First-principles data

TlBa2PCl2 [P-6m2] | r²SCAN | volume: 34.8 Å³/atom
OsRbCsO4 [I-4] | MACE-MPA-0 (machine-learned potential) | volume: 27.8 Å³/atom